Calculated properties

| formula | system | functional | remark | result |
|---|---|---|---|---|
| second transition state in the aqueous oxidation of the Ge-Si bond of Ge(OH)2F-SiH3 (a cluster model of SiGe) by peracetic acid | 3 further explicit waters, etchant at 1 mol/L, multistep oxidation; at this point: Si-O forms and Ge-O breaks | ωB97M-V/SMD//B3LYP-D4 | - | Ge-Si Wiberg bond order (bond to the leaving group) 0.86; partial charge on the central Ge from IAO population analysis 1.34 e; partial charge on the leaving silicon from intrinsic atomic orbital analysis 0.52 e |
| tungsten interstitial in amorphous HfAl$_{2}$O$_{5}$ | ε$_{F}$ = E$_{g}$/2, referenced to the VBM | r2SCAN+rVV10 on r2SCAN geometries | not checked against measurements; a learned potential made the glass; a higher charge may be more stable | energetically favored charge state 4 e |